First-principles data

1. H2SO4-assisted Si(NHSiH3)2F-NHSiH3 + H2O reaction (aqueous Si–N cleavage, silicon nitride cluster model), 1 M pre-complexed etchant, +3 explicit H2O, associative route: ωB97M-V/SMD//B3LYP-D4 (remark: this method missed its lab check; no saddle was found, so a constrained structure stands in for it) first transition-state free energy referenced to the reactants at infinite separation (silicon–oxygen bond formation, 25 °C) 33.6 kJ mol⁻¹
2. silicon nitride wet-etch step in which aqueous HF with acetic acid breaks the Si-N bond of the model cluster Si(NH2)2(OH)-NHSiH3, 1 M pre-complexed etchant, +3 explicit H2O, associative route: ωB97M-V/SMD//B3LYP-D4 (remark: this method missed its lab check) first transition-state free energy referenced to the reactants at infinite separation (silicon–fluorine bond formation, 25 °C) -3.5 kJ mol⁻¹, free energy of intermediate 1 (adduct) at 25 °C with respect to the separated reactants -54.0 kJ mol⁻¹, free-energy change at 25 °C on going from the isolated reactants to the third transition state (formation of the Si-O bond) -42.5 kJ mol⁻¹
3. Ge–Si bond oxidation in Ge(SiH3)(OH)2-SiH3 (SiGe model cluster) by aqueous HO2⁻, explicit solvation by 2 extra waters, 1 molar etchant, oxidation in more than one elementary step: ωB97M-V/SMD//B3LYP-D4 (remark: this method missed its lab check) first transition-state free energy referenced to the reactants at infinite separation (silicon–oxygen bond formation, 25 °C) 25.5 kJ mol⁻¹, ΔG(IM1) vs. separated reactants (bond intact, 25 °C) -0.6 kJ mol⁻¹, Gibbs energy at 25 °C of the second transition state, where the germanium–silicon bond breaks, referenced to infinitely separated reactants 20.9 kJ mol⁻¹, G(INT2) − G(separated reactants) at 25 °C (bond cleaved, no new bond in its place) -16.8 kJ mol⁻¹, Gibbs free energy of TS3 relative to separated reactants, Ge-O bond formation with O-O cleavage, at 25 °C 27.5 kJ mol⁻¹
4. the aqueous cleavage of the Si-O bond of SiF3-OSi(OH)F2 (a cluster model of SiO2) by water (helped by H3PO4), 3 further explicit waters, etchant at 1 mol/L, associative path: PBE0-D3(BJ)/SMD//B3LYP-D4 (remark: this method missed its lab check; no saddle was found, so a constrained structure stands in for it) first transition-state free energy referenced to the reactants at infinite separation (silicon–oxygen bond formation, 25 °C) 13.7 kJ mol⁻¹
5. aqueous cleavage of the Ge-Ge bond of GeH-Ge at a corner of a ten-atom cage cut from germanium and capped with H, as on a (111) face (a cluster model of germanium) by F⁻, explicit solvation by 3 extra waters, 1 molar etchant, direct channel, not via an adduct: PBE0-D3(BJ)/SMD//B3LYP-D4 (remark: this method missed its lab check; no saddle was found, so a constrained structure stands in for it) free energy ΔG at 25 °C of the first activated complex, in which Ge-F forms as Ge-Ge breaks, taking the separated reactants as zero 157.0 kJ mol⁻¹
6. GeF3-NH2 + H3PO4 reaction in water (Ge–N cleavage, cluster model of an oxidized Ge nitride surface), associative attack at 1 molar etchant, with 3 more water molecules included explicitly: PBE0-D3(BJ)/SMD//B3LYP-D4 (remark: this method missed its lab check; in ωB97M-V/SMD it lies below a neighboring minimum, so is no barrier from that side) first transition-state free energy with respect to infinitely separated reactants (germanium–oxygen bond formation and hydrogen transfer, 25 °C) 24.5 kJ mol⁻¹
7. aqueous reaction between the NH2O⁻ anion and Si(SiH3)F2-H (a cluster analogue of silicon) that breaks the Si–H bond, associative attack at 1 molar etchant, with 3 more water molecules included explicitly: LC-ωPBE-D3(BJ)/SMD//B3LYP-D4 (remark: this method missed its lab check; in ωB97M-V/SMD it lies below a neighboring minimum, so is no barrier from that side) first transition-state free energy with respect to infinitely separated reactants (silicon–oxygen bond formation and hydrogen transfer, 25 °C) 25.7 kJ mol⁻¹
8. aqueous cleavage of the Si-Si bond of SiH(OSiH3)(SiH3)-SiH3 (a cluster model of silicon's native oxide) by F⁻ with NH4⁺, 1 M pre-complexed etchant, +3 explicit H2O, associative route: LC-ωPBE-D3(BJ)/SMD//B3LYP-D4 (remark: this method missed its lab check; no saddle was found, so a constrained structure stands in for it) first transition-state free energy referenced to the reactants at infinite separation (silicon–fluorine bond formation, 25 °C) 42.6 kJ mol⁻¹, ΔG(separated reactants → TS2) for Si–Si bond cleavage at 25 °C 91.1 kJ mol⁻¹
9. aqueous cleavage of the Si-Si bond of SiF2-Si on an edge of a ten-atom silicon cage capped with H, as on a (100) face (a cluster model of silicon), by OH⁻ with N(CH3)4⁺, 1 M pre-complexed etchant, +3 explicit H2O, associative route: ωB97M-V/SMD//B3LYP-D4 (remark: this method missed its lab check; no saddle was found, so a constrained structure stands in for it) first transition-state free energy with respect to infinitely separated reactants (silicon–oxygen bond formation and hydrogen transfer, 25 °C) 33.9 kJ mol⁻¹
10. aq. HO2⁻ oxidation of SiH(SiH3)2-SiH3 (Si-Si bond, Si cluster model), 1 explicit waters beyond the reactants, c(etchant) = 1 mol/L, multistep oxidation: DLPNO-CCSD(T)/CBS//B3LYP-D4 plus ωB97M-V/SMD solvation (remark: this method missed its lab check; in ωB97M-V/SMD it lies below a neighboring minimum, so is no barrier from that side; with so few waters the separated reactants lie too high, so the etchant seems too reactive) first transition-state free energy referenced to the reactants at infinite separation (silicon–oxygen bond formation, 25 °C) 32.0 kJ mol⁻¹
11. aqueous Si-Si bond cleavage of SiH(OH)-Si by water with H3PO4 assisting, ten-atom silicon cage capped with H, edge site, as on the (100) face (cluster model), associative attack at 1 molar etchant, with 3 more water molecules included explicitly: r2SCAN-D4/SMD//B3LYP-D4 (remark: this method missed its lab check; in ωB97M-V/SMD it lies below a neighboring minimum, so is no barrier from that side) free energy of activation from the separated reactants to the first transition state at 25 °C (Si–O bond formation with 2 hydrogen transfers) 68.1 kJ mol⁻¹
12. the aqueous cleavage of the Si-Si bond of Si(SiH3)F2-SiH3 (a cluster model of silicon) by HF2⁻, 4 further explicit waters, etchant at 1 mol/L, associative path: PBE0-D3(BJ)/SMD//B3LYP-D4 (remark: this method missed its lab check; no saddle was found, so a constrained structure stands in for it) first transition-state free energy referenced to the reactants at infinite separation (silicon–fluorine bond formation, 25 °C) 36.9 kJ mol⁻¹
13. reaction in which water breaks the Si-H bond of aqueous SiH(OH)2-H, 3 additional explicit water molecules, pure water, associative mechanism: r2SCAN-D4/SMD//B3LYP-D4 (remark: this method missed its lab check; in ωB97M-V/SMD it lies below a neighboring minimum, so is no barrier from that side) first transition-state free energy with respect to infinitely separated reactants (silicon–oxygen bond formation and hydrogen transfer, 25 °C) 63.3 kJ mol⁻¹